DFT (r2SCAN) run on amorphous In-Zn oxide (In:Zn = 5:1), O atom (bonded to 4 In; 2.76 Å from the defect) at interstitial H (charge +1; as a hydroxyl; nearest metals Zn at 2.3 Å, Zn at 2.3 Å, In at 2.5 Å, In at 2.6 Å and In at 2.7 Å) (remark: such values missed their lab check; a learned potential made the glass; the sign means little, as η is near 1) finished: quadrupole coupling C_Q of ¹⁷O = -2.56 MHz, field-gradient asymmetry η = 0.93
DFT (r2SCAN) run on amorphous In-Ga mixed oxide with a molar In-to-Ga ratio of 1:1, In atom (bonded to 5 O at 2.03 to 2.29 Å), sample 5, generated by quenching, no defect introduced (remark: such values missed their lab check, which had only other elements; a learned potential made the glass) finished: quadrupole coupling C_Q of ¹¹⁵In = 208 MHz, field-gradient asymmetry η = 0.40
r2SCAN+rVV10 on rev-vdW-DF2 geometries run on clean GaN(101̄0) surface, ordered monolayer of the amine C6H7N (R-NH2 → RNH2*, R = phenyl), surface density 2.43 molecules per nm², 2 in each cell (remark: not checked against measurements; protons moved, so the layer isn't quite the equation's product) finished: reaction energy per molecule (from the uncoated surface and the gas, negative if favourable) = -2.79 eV
r2SCAN+rVV10 run on acetylacetone (enol) adsorbed on GaAs(100)-(2×2), ending in As-S pairs, molecular adsorption, coverage 0.78 nm⁻² (remark: not checked against measurements) finished: adsorption energy (negative if bound) = -0.83 eV
r2SCAN ΔSCF on r2SCAN+rVV10 geometries run on bare β-Si3N4(0001), C atom (in C10H29N5Ta; bonded to 3 H and N; C-N 1.51 Å; one of 2 alike) of reacted Ta(NMe2)5 (split into C8H23N4Ta (on N and Si), H (on N) and C2H6N (on Si)), coverage 0.67 per nm² (remark: not checked against measurements; the surface is metastable, as it has a lower form; other products may be lower) finished: core-level C 1s binding-energy shift (relative to C bonded to 3 H and N in gaseous Ta(NMe2)5) = -0.30 eV, initial-state part of the C 1s shift (relative to C bonded to 3 H and N in gaseous Ta(NMe2)5) = 0.89 eV, final-state (screening) part of the C 1s shift (relative to C bonded to 3 H and N in gaseous Ta(NMe2)5) = -1.19 eV
rev-vdW-DF2 run on TiI adsorbed on Al-terminated γ-TiAl(110) precovered with 17.5 Al per nm², 1.37 nm² surface supercell (remark: this method missed its lab check on clean surfaces) finished: formation energy (against Ti(s), HI(g) and H2(g)) = -1.60 eV, change in adsorption energy from the clean surface (positive if weaker) = 0.12 eV
LAK on r2SCAN geometries run on amorphous In-Ga-Zn oxide (In:Ga:Zn = 2:1:2), Zn atom (bonded to 5 O; 3.54 Å from the defect) at interstitial H (charge +1; as a hydroxyl; nearest metals Zn at 2.4 Å, In at 2.7 Å, In at 2.7 Å, In at 2.8 Å and Zn at 2.9 Å) (remark: such values missed their lab check; a learned potential made the glass) finished: quadrupole coupling C_Q of ⁶⁷Zn = 36.0 MHz
r2SCAN with half a core hole run on amorphous Ga-Zn mixed oxide with a molar Ga-to-Zn ratio of 2:1, O atom (neighbours Ga at 1.85 Å (which has 5 O), Zn at 1.88 Å (4 O), Zn at 1.95 Å (4 O)), non-defective cell, melt-quench realization 7, spectrum broadened by 1 eV, photon energies calibrated using the experimental ZnO peak (remark: not checked against measurements; a learned potential made the glass) finished: peak cross-section of the O K-edge absorption (1st of 3 peaks) = 1.25 Mb, peak cross-section of the O K-edge absorption (2nd of 3 peaks) = 1.08 Mb, peak cross-section of the O K-edge absorption (3rd of 3 peaks) = 0.68 Mb
hybrid DFT (HSE06) run on α-Al₂O₃, substitutional Ca impurity at the Al site (CaAl), charge +2, spin 3/2, about C3 symmetry, nucleus: Ca with 6 O at 2.16 to 2.27 Å, part of the defect, 4.12 Å from the atom with the most spin (remark: the ground state is unsure; the isotropic part lacks core polarization) finished: principal ⁴³Ca hyperfine value (smallest in size) = -9.83 MHz, principal ⁴³Ca hyperfine value (middle in size) = -12.5 MHz, principal ⁴³Ca hyperfine value (largest in size) = -12.5 MHz
DFT (r2SCAN) run on PtAl₂ (Fm3̄m, #225), fluorite structure, (111)[112̄] shear, other stress components relaxed (remark: this method missed its lab check; in r2SCAN an instability sets in before the peak) finished: ideal shear strength (first peak of the true stress) = 12.9 GPa, ratio of the ideal strength to the shear modulus = 0.325
DD-PBE0 on HSE06 geometries run on quartz (SiO₂) (P3₂21, #154), substitutional Tc impurity at the Si site (TcSi), charge +1, spin 1, about C2 symmetry, nucleus: O with 2 Si at 1.60 to 1.62 Å, 3.98 Å from the atom with the most spin, mean of 2 alike finished: isotropic ¹⁷O hyperfine coupling a = -0.36 MHz, axial ¹⁷O hyperfine coupling b (A∥ = a + 2b) = -0.38 MHz, quadrupole coupling eQVzz/h of ¹⁷O = -5.51 MHz, net spin on the atom (in its Voronoi cell) = 0.003 electrons
ωB97X-D3(BJ) run on entrance-channel complex for gas-phase formation of Mo(SiF₂I)I₃ from MoI₄ and SiF₂ by insertion, triplet spin state finished: entropy at 298 K and 1 bar relative to the separated reactants = -145.5 J/(mol K), Mo-F distance (additional bond between the two reactants) = 2.33 Å, Mo-F Mayer bond order (additional bond between the two reactants) = 0.19, total Hirshfeld charge on the first reactant's atoms = 0.08 e, net spin population on the first reactant's atoms = 1.96
binary-encounter-Bethe (BEB) theory on G0W0 levels//ωB97X-D3(BJ) run on gaseous Mg(OH)(OEt), name: ethoxo(hydroxo)magnesium (remark: this method missed its lab check) finished: peak total electron-impact ionization cross section = 12.7 Å²
DFT (PBEsol) run on Cu₂Al₃ as a non-crystalline solid, melt-quench model (remark: a learned potential made the glass) finished: shortest distance from Cu to the nearest Cu = 2.41 Å, shortest distance from Cu to the nearest Al = 2.35 Å, shortest distance from Al to the nearest Al = 2.58 Å
r2SCAN+rVV10 run on ScF₃(100) slab at its fivefold-coordinated site, ligand transfer F* + SiCl(CH3)3 → Cl* + SiF(CH3)3, which hands Cl to a top Sc atom (originally bonded to 5 F), surface unit cell of 1.62 nm² (remark: not checked against measurements) finished: adsorption energy before reaction (negative if bound) = -1.09 eV, reaction energy (from the separated reactants to the separated products) = -0.35 eV, reaction energy (from the separated reactants to the adsorbed products, before desorption) = -1.24 eV, desorption energy of the gaseous product = 0.88 eV
DFT (PBEsol) run on amorphous Ti54Si36O10, melt-quenched (remark: a learned potential made the glass) finished: shortest distance from O to the nearest O = 2.39 Å, shortest distance from O to the nearest Si = 2.64 Å, shortest distance from O to the nearest Ti = 1.89 Å, shortest distance from Si to the nearest Si = 2.30 Å, shortest distance from Si to the nearest Ti = 2.34 Å, shortest distance from Ti to the nearest Ti = 2.52 Å
a mean-field microkinetic model on optB88-vdW//rev-vdW-DF2 (worse than guessing on published processes) run on Ni deposition on an Ni(111) substrate by thermal ALD with sequential exposures to NiCl₂ and then B₂H₆, doses: 10 Pa for 2 s then 100 Pa for 10 s, with 5 s purges (remark: this model missed its lab check; growth may be false or begin too cold, as the functionals may put it too far downhill; saturation is unsure, as dense layers rebuild the surface; self-limited growth, with solid Ni3B favoured) finished: net Ni growth per cycle (100 °C) = 14 atoms/nm²
CCSD(T)//ωB97X-D3(BJ) run on gas-phase proton-transfer reaction W(OH)Cl₅ + H₂O → W(OH)₂Cl₄ + HCl (remark: the same calculation in ωB97M-V missed its lab check on transition metals' reaction enthalpies) finished: reaction enthalpy at 298 K = -26.2 kJ/mol
hybrid DFT (HSE06) run on ZnO, substitutional Rh impurity at the Zn site (RhZn), charge 0, spin 3/2, about C3v symmetry, nucleus: Zn with 4 O at 1.96 to 1.98 Å, 3.27 Å from the atom with the most spin, mean of 6 alike (remark: the isotropic part lacks core polarization) finished: isotropic ⁶⁷Zn hyperfine coupling a = -0.84 MHz, axial ⁶⁷Zn hyperfine coupling b (A∥ = a + 2b) = -0.19 MHz
HSE06 on r2SCAN geometries run on amorphous In-Ga mixed oxide with a molar In-to-Ga ratio of 2:1, Ga atom (bonded to 5 O at 1.88 to 2.06 Å), sample 4, generated by quenching, no defect introduced (remark: such values missed their lab check; a learned potential made the glass) finished: quadrupole coupling C_Q of ⁷¹Ga = -24.6 MHz
LAK on r2SCAN+rVV10 geometries run on HfS2 (P-3m1) with P on 2.08% of the S sites (6.2×10²⁰ cm⁻³), bulk layered crystal, periodic array of neutral dopants, at the undoped r2SCAN+rVV10 lattice, no spin-orbit coupling (remark: not checked against measurements; the valence band edge is ill-defined) finished: theoretical mean energy of the minority-spin impurity band in the gap (above the valence band edge) = 0.66 eV, theoretical bottom of the minority-spin impurity band in the gap (above the valence band edge) = 0.60 eV, theoretical top of the minority-spin impurity band in the gap (above the valence band edge) = 0.70 eV, filling of the minority-spin impurity band in the gap = 0.0 %, share on P of the minority-spin impurity band in the gap = 35 %, share on P's neighbors of the minority-spin impurity band in the gap = 23 %
r2SCAN molecular dynamics run on AlF₃, lattice Al atom given an initial recoil energy, α-AlF₃, 6 F neighbours, 176-atom supercell at 0 K, PKA direction [-0.73 1 -0.27 0.68], 43° from the closest bond direction, impact parameter 0.8 Å with the F atom 3.6 Å ahead, single trajectory at E_PKA = 29.7 eV finished: distance of the struck atom from its site (at 3.86 fs) = 0.55 Å, distance of the struck atom from its site (at 5.43 fs) = 0.76 Å, distance of the struck atom from its site (at 7.07 fs) = 0.95 Å, distance of the struck atom from its site (at 10.74 fs) = 1.34 Å, distance of the struck atom from its site (at 16.18 fs) = 1.85 Å, distance of the struck atom from its site (at 23.73 fs) = 2.43 Å
r2SCAN+rVV10 on rev-vdW-DF2 geometries run on bare θ-TaN(0001), Ta termination, ordered monolayer of the amine C8H19N (R-NH2 → RNH2*, R = octyl) (remark: this kind of calculation missed its lab check) finished: packing density with the lowest energy per molecule (out of 3.84, 4.48 and 5.38) = 3.84 molecules/nm²
DFT-LDA run on zinc and silicon co-doped AlN, hexagonal BN-like polymorph with planarity enforced, 16.7% and 16.7% of cation sites respectively, epitaxially strained to the (0001) plane of the wurtzite phase at -2% biaxial strain, single Al₃₂Zn₈Si₈N₄₈ SQS (remark: not checked against measurements) finished: lattice constant a = 3.018 Å, lattice constant c = 4.831 Å